Computed values

| formula | case | theory | remark | result |
|---|---|---|---|---|
| adlayer of EtCp on Rh(111) | 1.01 nm² cell | optB88-vdW//rev-vdW-DF2 | not checked against measurements | adsorbate formation energy averaged over the layer, 1.0 nm⁻², with chemical potentials set by CH$_{4}$(g) and H$_{2}$(g) 4.65 eV; adsorbate formation energy averaged over the layer, 2.0 nm⁻², with chemical potentials set by CH$_{4}$(g) and H$_{2}$(g) 4.77 eV; adsorbate formation energy averaged over the layer, 3.0 nm⁻², with chemical potentials set by CH$_{4}$(g) and H$_{2}$(g) 5.06 eV |
| adlayer of acac on Mo(110) | 1.75 nm² cell, acac: acetylacetonate | RPBE//rev-vdW-DF2 | not checked against measurements | mean formation energy per adsorbate at 0.6 per nm², referenced to CH$_{4}$(g), H$_{2}$O(g) and H$_{2}$(g) 4.79 eV; mean formation energy per adsorbate at 1.1 per nm², referenced to CH$_{4}$(g), H$_{2}$O(g) and H$_{2}$(g) 4.80 eV; mean formation energy per adsorbate at 1.7 per nm², referenced to CH$_{4}$(g), H$_{2}$O(g) and H$_{2}$(g) 4.85 eV; mean formation energy per adsorbate at 2.3 per nm², referenced to CH$_{4}$(g), H$_{2}$O(g) and H$_{2}$(g) 4.97 eV; mean formation energy per adsorbate at 2.9 per nm², referenced to CH$_{4}$(g), H$_{2}$O(g) and H$_{2}$(g) 5.13 eV |
| adsorbed CH$_{3}$O on the Al/Ni-terminated (110) surface of NiAl | 0.94 nm² cell | optB88-vdW//rev-vdW-DF2 | not checked against measurements; the surface itself rearranges | mean formation energy per adsorbate at 8.5 per nm², referenced to CH$_{4}$(g), H$_{2}$O(g) and H$_{2}$(g) 0.07 eV; mean formation energy per adsorbate at 9.6 per nm², referenced to CH$_{4}$(g), H$_{2}$O(g) and H$_{2}$(g) 0.15 eV |
| atomic N adlayer on Si-terminated TiSi(210) (b < c < a) | 0.97 nm² cell | rev-vdW-DF2 | not checked against measurements; the surface itself rearranges | integral formation energy per adsorbate at 10.3 nm⁻², referred to gaseous N$_{2}$ -1.02 eV |
| Si-terminated IrSi(011) bearing a CH$_{3}$O adlayer (axes b < a < c) | 1.57 nm² cell | optB88-vdW//rev-vdW-DF2 | not checked against measurements | mean formation energy per adsorbate at 0.6 per nm², referenced to CH$_{4}$(g), H$_{2}$O(g) and H$_{2}$(g) -0.30 eV; mean formation energy per adsorbate at 2.5 per nm², referenced to CH$_{4}$(g), H$_{2}$O(g) and H$_{2}$(g) -0.34 eV; mean formation energy per adsorbate at 3.8 per nm², referenced to CH$_{4}$(g), H$_{2}$O(g) and H$_{2}$(g) -0.35 eV; mean formation energy per adsorbate at 5.1 per nm², referenced to CH$_{4}$(g), H$_{2}$O(g) and H$_{2}$(g) -0.35 eV |
| F adatom layer on TiN(100) terminated by both N and Ti atoms | 1.07 nm² cell | r2SCAN+rVV10//rev-vdW-DF2 | not checked against measurements; the surface itself rearranges; may be far too high, as forms that rebuild the surface were set aside | integral formation energy per adsorbate at 17.7 nm⁻², referred to gaseous F$_{2}$ -3.59 eV |
| an adlayer of N(CH3)2 on Si-terminated C49-TiSi2(021) (axes a < c < b) | 1.36 nm² cell | optB88-vdW//rev-vdW-DF2 | not checked against measurements | mean formation energy per adsorbate at 0.7 per nm², referenced to CH$_{4}$(g), NH$_{3}$(g) and H$_{2}$(g) 0.61 eV; mean formation energy per adsorbate at 1.5 per nm², referenced to CH$_{4}$(g), NH$_{3}$(g) and H$_{2}$(g) 0.65 eV; mean formation energy per adsorbate at 2.2 per nm², referenced to CH$_{4}$(g), NH$_{3}$(g) and H$_{2}$(g) 0.82 eV; mean formation energy per adsorbate at 2.9 per nm², referenced to CH$_{4}$(g), NH$_{3}$(g) and H$_{2}$(g) 0.91 eV; mean formation energy per adsorbate at 3.7 per nm², referenced to CH$_{4}$(g), NH$_{3}$(g) and H$_{2}$(g) 1.00 eV; mean formation energy per adsorbate at 4.4 per nm², referenced to CH$_{4}$(g), NH$_{3}$(g) and H$_{2}$(g) 1.08 eV |
| Cl(ads) layer on the Mo/Si-terminated (110) facet of tetragonal MoSi$_{2}$ | 1.25 nm² cell | rev-vdW-DF2 | not checked against measurements | integral formation energy per adsorbate at 10.4 nm⁻², referred to gaseous Cl$_{2}$ -1.71 eV; integral formation energy per adsorbate at 11.2 nm⁻², referred to gaseous Cl$_{2}$ -1.58 eV |
| adsorbed CH$_{3}$CH(CH$_{2}$)CH$_{3}$ on the Al/Sc-terminated (111) surface of Al$_{3}$Sc | 1.16 nm² cell | rev-vdW-DF2 | not checked against measurements; the surface itself rearranges; at best metastable in rev-vdW-DF2; a forced packing, past saturation; may be far too high, as forms that rebuild the surface were set aside | adsorbate formation energy averaged over the layer, 6.9 nm⁻², with chemical potentials set by CH$_{4}$(g) and H$_{2}$(g) 3.52 eV |
| an adlayer of ScCp on Sc/Si-terminated ScSi(010) (axes c < a < b) | 1.6 nm² cell | rev-vdW-DF2 | not checked against measurements | mean energy of formation per adsorbate from Sc(s), CH$_{4}$(g) and H$_{2}$(g) at 0.6 per nm² 4.54 eV; mean energy of formation per adsorbate from Sc(s), CH$_{4}$(g) and H$_{2}$(g) at 2.5 per nm² 3.84 eV; mean energy of formation per adsorbate from Sc(s), CH$_{4}$(g) and H$_{2}$(g) at 3.1 per nm² 3.81 eV; mean energy of formation per adsorbate from Sc(s), CH$_{4}$(g) and H$_{2}$(g) at 3.8 per nm² 3.85 eV; mean energy of formation per adsorbate from Sc(s), CH$_{4}$(g) and H$_{2}$(g) at 4.4 per nm² 3.98 eV |
| N adatom layer on CoSi(100) terminated by both Co and Si atoms | 1.17 nm² cell | RPBE//rev-vdW-DF2 | not checked against measurements | integral formation energy per adsorbate at 0.9 nm⁻², referred to gaseous N$_{2}$ 0.37 eV; integral formation energy per adsorbate at 3.4 nm⁻², referred to gaseous N$_{2}$ 0.48 eV |
| Cl adatom layer on CoSi$_{2}$(110) terminated by both Co and Si atoms | 1.21 nm² cell | r2SCAN+rVV10//rev-vdW-DF2 | not checked against measurements | integral formation energy per adsorbate at 0.8 nm⁻², referred to gaseous Cl$_{2}$ -2.21 eV; integral formation energy per adsorbate at 3.3 nm⁻², referred to gaseous Cl$_{2}$ -2.23 eV; integral formation energy per adsorbate at 4.9 nm⁻², referred to gaseous Cl$_{2}$ -2.25 eV; integral formation energy per adsorbate at 6.6 nm⁻², referred to gaseous Cl$_{2}$ -2.24 eV; integral formation energy per adsorbate at 8.2 nm⁻², referred to gaseous Cl$_{2}$ -2.20 eV; integral formation energy per adsorbate at 9.9 nm⁻², referred to gaseous Cl$_{2}$ -2.17 eV |
| atomic Ta adlayer on Al-terminated Al$_{3}$Ta(110) | 1.4 nm² cell | RPBE//rev-vdW-DF2 | not checked against measurements; lies above a mixture of thinner and denser layers in rev-vdW-DF2 | ΔE$_{f}$ per adsorbate at 15.8 nm^-2 vs. Ta(s), mean 0.66 eV |
| atomic O adlayer on Al-terminated Al$_{3}$Ti(110) | 1.4 nm² cell | r2SCAN+rVV10//rev-vdW-DF2 | not checked against measurements; may be too high, as it was run without spin | integral formation energy per adsorbate at 0.7 nm⁻², referred to gaseous O$_{2}$ -4.37 eV |
| SiH$_{3}$ adsorbate layer on the Si termination of HfSi(210) (axis convention b < c < a) | 1.07 nm² cell | optB88-vdW//rev-vdW-DF2 | not checked against measurements; at best metastable in rev-vdW-DF2 | adsorbate formation energy averaged over the layer, 7.5 nm⁻², with chemical potentials set by SiH$_{4}$(g) and H$_{2}$(g) -0.43 eV; adsorbate formation energy averaged over the layer, 9.4 nm⁻², with chemical potentials set by SiH$_{4}$(g) and H$_{2}$(g) 0.01 eV |
| layer of N adatoms on the (111) surface of Ni | 0.85 nm² cell | optB88-vdW//rev-vdW-DF2 | not checked against measurements; at best metastable in rev-vdW-DF2; lies above a mixture of thinner and denser layers in rev-vdW-DF2; may be far too high, as forms that rebuild the surface were set aside | integral formation energy per adsorbate at 13.0 nm⁻², referred to gaseous N$_{2}$ 0.45 eV |
| an adlayer of SiCl on Si-terminated PtSi(011) (axes b < a < c) | 1.58 nm² cell | rev-vdW-DF2 | not checked against measurements; lies above a mixture of thinner and denser layers in rev-vdW-DF2 | mean formation energy per adsorbate at 5.1 per nm², referenced to SiH$_{4}$(g), HCl(g) and H$_{2}$(g) -1.32 eV |
| SiH(ads) on Ru(10-11) | 0.93 nm² cell | RPBE//rev-vdW-DF2 | - | adsorbate formation energy averaged over the layer, 1.1 nm⁻², with chemical potentials set by SiH$_{4}$(g) and H$_{2}$(g) -1.97 eV; adsorbate formation energy averaged over the layer, 4.3 nm⁻², with chemical potentials set by SiH$_{4}$(g) and H$_{2}$(g) -1.90 eV; adsorbate formation energy averaged over the layer, 7.6 nm⁻², with chemical potentials set by SiH$_{4}$(g) and H$_{2}$(g) -1.83 eV; adsorbate formation energy averaged over the layer, 8.6 nm⁻², with chemical potentials set by SiH$_{4}$(g) and H$_{2}$(g) -1.71 eV; adsorbate formation energy averaged over the layer, 9.7 nm⁻², with chemical potentials set by SiH$_{4}$(g) and H$_{2}$(g) -1.63 eV; adsorbate formation energy averaged over the layer, 11.9 nm⁻², with chemical potentials set by SiH$_{4}$(g) and H$_{2}$(g) -1.44 eV |
| an adlayer of SiF on Si-terminated NbSi2(10-12) | 1.53 nm² cell | RPBE//rev-vdW-DF2 | not checked against measurements; the surface itself rearranges | mean formation energy per adsorbate at 5.9 per nm², referenced to HF(g), SiH$_{4}$(g) and H$_{2}$(g) -1.24 eV |
| adlayer of NiCp on Si-terminated NiSi2(111) | 1.15 nm² cell | optB88-vdW//rev-vdW-DF2 | not checked against measurements; lies above a mixture of thinner and denser layers in rev-vdW-DF2 | mean energy of formation per adsorbate from Ni(s), CH$_{4}$(g) and H$_{2}$(g) at 4.3 per nm² 5.51 eV |
| an adlayer of N(CH3)2 on Hf/N-terminated HfN(100) | 1.03 nm² cell | RPBE//rev-vdW-DF2 | not checked against measurements; the program warned about an electronic state | mean formation energy per adsorbate at 1.0 per nm², referenced to CH$_{4}$(g), NH$_{3}$(g) and H$_{2}$(g) 1.51 eV; mean formation energy per adsorbate at 1.9 per nm², referenced to CH$_{4}$(g), NH$_{3}$(g) and H$_{2}$(g) 1.54 eV; mean formation energy per adsorbate at 2.9 per nm², referenced to CH$_{4}$(g), NH$_{3}$(g) and H$_{2}$(g) 1.54 eV; mean formation energy per adsorbate at 3.9 per nm², referenced to CH$_{4}$(g), NH$_{3}$(g) and H$_{2}$(g) 1.64 eV; mean formation energy per adsorbate at 4.9 per nm², referenced to CH$_{4}$(g), NH$_{3}$(g) and H$_{2}$(g) 1.79 eV; mean formation energy per adsorbate at 5.8 per nm², referenced to CH$_{4}$(g), NH$_{3}$(g) and H$_{2}$(g) 2.33 eV |
| surface-bound N(CH$_{3}$)$_{2}$ on the Al-terminated (001) plane of theta-phase CuAl$_{2}$ | 1.46 nm² cell | optB88-vdW//rev-vdW-DF2 | not checked against measurements; the surface itself rearranges; at best metastable in rev-vdW-DF2; may be far too high, as forms that rebuild the surface were set aside | mean formation energy per adsorbate at 6.2 per nm², referenced to CH$_{4}$(g), NH$_{3}$(g) and H$_{2}$(g) 1.37 eV |
| NH$_{2}$/γ-TiAl(110) (Al-terminated) | 1.37 nm² cell | RPBE//rev-vdW-DF2 | not checked against measurements; at best metastable in rev-vdW-DF2; a forced packing, past saturation | adsorbate formation energy averaged over the layer, 17.5 nm⁻², with chemical potentials set by NH$_{3}$(g) and H$_{2}$(g) 0.56 eV |
| C$_{2}$H$_{5}$(ads) on Pt(111) | 1.29 nm² cell | rev-vdW-DF2 | - | adsorbate formation energy averaged over the layer, 0.8 nm⁻², with chemical potentials set by CH$_{4}$(g) and H$_{2}$(g) 0.69 eV; adsorbate formation energy averaged over the layer, 3.1 nm⁻², with chemical potentials set by CH$_{4}$(g) and H$_{2}$(g) 0.72 eV; adsorbate formation energy averaged over the layer, 3.9 nm⁻², with chemical potentials set by CH$_{4}$(g) and H$_{2}$(g) 0.74 eV; adsorbate formation energy averaged over the layer, 4.7 nm⁻², with chemical potentials set by CH$_{4}$(g) and H$_{2}$(g) 0.76 eV; adsorbate formation energy averaged over the layer, 5.4 nm⁻², with chemical potentials set by CH$_{4}$(g) and H$_{2}$(g) 0.81 eV; adsorbate formation energy averaged over the layer, 6.2 nm⁻², with chemical potentials set by CH$_{4}$(g) and H$_{2}$(g) 0.95 eV |